{"formula": "URh2Si2", "sg": "I4/mmm", "xc": "r2SCAN meta-GGA", "maximum ρλ over the transport axes [×10⁻¹⁶ Ω m²]": 43.1}
{"formula": "ScRuAs", "sg": "P-62m", "xc": "r2SCAN meta-GGA", "maximum ρλ over the transport axes [×10⁻¹⁶ Ω m²]": 101}